Computed values

rev-vdW-DF2 gives the band of the antisymmetric N-C stretch of CH3 bonded to N (2 modes per cell) at the reacting site after the step Hf-O-H* + Hf(NMe2)4 → Hf-O-Hf(NMe2)3* + HNMe2 (earlier: HfCl4 binds at O-H and loses Cl as HCl, then H2O replaces the grafted group's Cl with OH, releasing HCl (three times)) on alpha-cristobalite SiO2 (101) surface carrying 4.9 × 10¹⁴ single silanols/cm² (1.6 nm² cell) (remark: not checked against measurements; the product may have lower forms) an infrared intensity per cell for polarization perpendicular to the surface of 11 km/mol.

rev-vdW-DF2 predicts that the band of the antisymmetric Si-Cl stretch of Cl bonded to Si (one mode per cell) at the reacting site after the step SiH2Cl2(g) → SiHCl2* + H* (at an adatom and the nearest rest atom (bare Si and bare Si)) on clean Si(111)-2×2 with adatoms (1.5 nm² cell) (remark: not checked against measurements; the product may have lower forms) has an infrared intensity per cell for polarization perpendicular to the surface of 1.0 km/mol.

DFT-PBEsol gives the band of the bend of OH bonded to two Ir (the higher in wavenumber of 2 such; one mode per cell) at the reacting site after the step Ru(EtCp)2 → C14H17Ru* + H* (Ru(EtCp)2 dissociates at a C-H bond of an ethyl's CH3) on Ir(111), with a quarter layer of O in fcc hollows (2×2) (1.0 nm² cell) (remark: not checked against measurements; the product may have lower forms) an infrared intensity per cell for polarization perpendicular to the surface of 1.0 km/mol.

r2SCAN+rVV10 gives the band of the Si-H stretch of SiH bonded to Ge and two Si (mixed with the Si-H stretch of SiH bonded to two Ge and Si; Si-H stretch of SiH bonded to three Ge; one mode per cell) on Si0.5Ge0.5(100)-(2×1) with the single dangling bond of every dimer atom passivated by H (1.2 nm² cell) (remark: not checked against measurements; one random arrangement of the alloy) an infrared intensity per cell for polarization perpendicular to the surface of 3.3 km/mol.

DFT-PBEsol predicts that the band of the C-C stretch of CH3 bonded to C (mixed with the O-C stretch of CH2 bonded to C and O; the higher in wavenumber of 2 such; one mode per cell) at the reacting site after the step O-H* + Si(OEt)4 → O-Si(OEt)3* + EtOH on amorphous InGaZnO4 with 6.9 OH per nm² (1.2 nm² cell) (remark: not checked against measurements; one small patch, and a learned potential made the glass; the product may have lower forms) has an infrared intensity per cell for polarization perpendicular to the surface of 4.7 km/mol.

rev-vdW-DF2 gives the band of the symmetric N-H stretch of NH2 bonded to Hf (the higher in wavenumber of 2 such; one mode per cell) at the reacting site before the step N-HfCl(NH2)2* + NH3 → N-Hf(NH2)3* + HCl (earlier: HfCl4 binds at N-H and loses Cl as HCl, then NH3 replaces the grafted group's Cl with NH2, releasing HCl (twice)) on β-Si3N4(0001) with surface densities of 6.0 nm⁻² for NH2 and 6.0 nm⁻² for NH (1.5 nm² cell) (remark: not checked against measurements) an infrared intensity per cell for polarization perpendicular to the surface of 1.7 km/mol.

r2SCAN+rVV10 gives the band of the S-H stretch of hydrogen-bonded SH2 bonded to Zn (one mode per cell) at the reacting site before the step S-H* + SiMe3(NMe2) → S-SiMe3* + HNMe2 on one-third dissociated H2S monolayer on zinc-blende ZnS(110) (one molecule per surface Zn, fragments SH and H) (1.2 nm² cell) (remark: not checked against measurements) an infrared intensity per cell for polarization perpendicular to the surface of 37 km/mol.

rev-vdW-DF2 predicts that the band of the bend of CH bonded to two C and Mo (mixed with the in-plane vibration of H bonded to three Mo; the 2nd highest in wavenumber of 3 such; one mode per cell) at the reacting site after the step C5H5* → C5H4* + H* (earlier: Cp is adsorbed alone) on bare Mo(110) (1.1 nm² cell) (remark: not checked against measurements; the product may have lower forms) has an infrared intensity per cell for polarization perpendicular to the surface of 0.0 km/mol.